Calculated properties

Calculations on the band of the Si-O stretch of OH bonded to Hf and Si (one mode per cell) at the reacting site before the step (O)2HfCl2* + H2O → (O)2HfCl(OH)* + HCl (earlier: HfCl4 binds at O-H and loses Cl as HCl, then the grafted group loses Cl as HCl to another O-H) on amorphous SiO2 with 4.1 OH per nm² (1.5 nm² cell) with DFT-PBEsol (remark: not checked against measurements; one small patch, and a learned potential made the glass) yield an integrated IR absorption intensity per cell, polarised along the surface normal of 33 km/mol.